DFT results

Calculations on intact adsorbed Si(OEt)4 on clean m-HfO₂(001) (coverage 0.95 per nm²) with r2SCAN on r2SCAN+rVV10 geometries (remark: the surface is metastable, as it has a lower form; partly dissociated, with a bond stretched by over 18%; at best metastable, as a reacted form is lower) yield a vacuum level (VL) shift due to the adsorbate, referenced to the adsorbate-free surface of -1.14 eV.
With DFT (r2SCAN), we obtain for (Mg, Hf)-codoped w-Al₀.₇₅Sc₀.₂₅N with Mg on 4.17% and Hf on 4.17% of cation sites (stress-free, one quasi-random Al32Sc12Hf2Mg2N48 cell, uniform polarization reversal through the layered hexagonal structure) (remark: the same calculation in r2SCAN+rVV10 missed its lab check; real films switch at far lower fields) a theoretical intrinsic coercivity from the steepest slope of the polarization-reversal path, forward of 14.3 MV/cm and an intrinsic coercive field for backward switching, from the steepest slope of the energy path of 12.8 MV/cm.
Calculations on an O atom (bonded to 2 In and 1 Ga; 2.82 Å from the defect) at an O vacancy (charge 0; the missing O was bonded to 1 In and 2 Ga; nearest metals In at 1.7 Å, Ga at 1.8 Å, Ga at 2.8 Å, Ga at 3.1 Å and In at 3.3 Å) in non-crystalline In-Ga oxide of metal composition In:Ga = 1:2 with DFT (r2SCAN) (remark: not checked against measurements; a learned potential made the glass; includes a lasting rearrangement of the glass; with the core hole its sign may differ) yield a ΔE_B(O 1s, initial state) with respect to the pristine-film O average of -0.01 eV and a defect-induced initial-state shift in the O 1s binding energy of the same atom of 0.25 eV.
With BEEF-vdW on rev-vdW-DF2 geometries, we obtain for an ordered monolayer of the phosphonic acid C11H25O3P (R-PO(OH)2 → RPO3H* + H*, R = undecyl, H* on a surface anion) on uncoated rutile-phase SnO₂(110) (4.66 molecules per nm², 2 per cell) (remark: this kind of calculation missed its lab check; sensitive to the slab's thickness; such changes were mostly too negative; not every molecule is bonded to the surface; a proton has passed between the heads, so the equation gives their average form) a ΔΦ (vacuum level shift, no band bending) of -1.38 eV.
With DFT (r2SCAN), we obtain for an In atom (neighbours O at 2.04, 2.15, 2.16 and 2.28 Å; H at 1.86 Å; nearest metal Ga at 3.23 Å; 1.86 Å from the defect) at an O vacancy holding two H (charge 0; as two H on metals; the missing O was bonded to 2 In, 1 Ga and 1 Zn; nearest metals In at 2.0 Å, In at 2.2 Å, Ga at 2.3 Å, Zn at 2.8 Å and Ga at 3.3 Å) in amorphous phase of In-Ga-Zn-O with 3:1:2 cation stoichiometry (remark: not checked against measurements; a learned potential made the glass; includes a lasting rearrangement of the glass; with the core hole its sign may differ) a ΔE_B(In 1s, initial state) with respect to the pristine-film In average of 0.30 eV and a defect-induced initial-state shift in the In 1s binding energy of the same atom of 0.24 eV.
With transition-state theory with Eckart tunneling on PW6B95-D3(BJ)//ωB97X-D3(BJ), we obtain for the gas-phase formation of RhCl(PF₃)₄ and H₂ from RhH(PF₃)₄ and HCl by protonolysis (remark: the same calculation in ωB97M-V missed its lab check on rates) a log₁₀[k_∞(100 °C)/(cm³ molec⁻¹ s⁻¹)] of -33.0, a log₁₀[k_∞(200 °C)/(cm³ molec⁻¹ s⁻¹)] of -28.8, a log₁₀[k_∞(300 °C)/(cm³ molec⁻¹ s⁻¹)] of -26.1 and a log₁₀[k_∞(400 °C)/(cm³ molec⁻¹ s⁻¹)] of -24.1.
Calculations on the yttrium-vacancy pair (Y_Al–Vac_O) in sapphire (Al₂O₃) (net spin 1 μB at charge +3 and 0 μB at charge +2) with DD-r2SCAN (remark: such values missed their lab check) yield a photoluminescence linewidth at 0 K for recombination of a conduction-band electron with the defect in charge state +3 of 0.82 eV.
With ωB97M-V//ωB97X-D3(BJ), we obtain for the gas-phase dissociative ionization e⁻ + Pt(vtms)(CO)2 → Pt(CO)2 + SiMe3(vinyl)⁺ + 2 e⁻ (vtms: vinyltrimethylsilane) (remark: not checked against measurements) a thermochemical threshold at 0 K of 10.39 eV.
With PBEsol on rescaled r2SCAN geometries, we obtain for tetragonal HfAl₃ (#139) (D022 structure) (remark: not checked against measurements) a bulk ballistic G/A along [100] (T = 300 K) of 0.521 ×10¹⁵ S/m².
With DFT (r2SCAN), we obtain for an O atom (bonded to 1 In and 2 Ga; 2.83 Å from the defect) at an O vacancy holding one H (charge +1; as H on metal; the missing O was bonded to 3 In and 1 Ga; nearest metals In at 2.2 Å, In at 2.2 Å, In at 2.2 Å, Ga at 2.3 Å and Ga at 4.0 Å) in amorphous In-Ga oxide (In:Ga = 2:1) (remark: not checked against measurements; a learned potential made the glass; without the cell's charged background, about 0.2 eV higher per unit of positive charge; with the core hole its sign may differ) a ΔE_B(O 1s, initial state) with respect to the pristine-film O average of -0.03 eV and a defect-induced initial-state shift in the O 1s binding energy of the same atom of 0.29 eV.
Calculations on carbon replacing tellurium (C_Te) in zinc-blende ZnTe (charge -2) with hybrid DFT (HSE06) yield an isotropic on-site force constant of C of 14.9 eV/Å².
Calculations on a T-phase (P42/nmc) Hf₀.₅Zr₀.₅O₂ (101) film with 6 layers of metal ions and vacuum on both sides (indexed on a 3.6 × 3.6 × 5.2 Å cell, Hf and Zr in alternate planes, bare, doped with 1 N for O and 1 F for O per 45 Å² cell, dopants in the second cation layer) with r2SCAN+rVV10 (remark: not checked against measurements; the doped film is only metastable) yield an energy of solution of N from HF and NH₃, releasing H₂O of 1.559 eV per N and a change in the vacuum level difference across the slab relative to the undoped slab (surface closer to the dopants minus surface farther away) of -0.82 eV.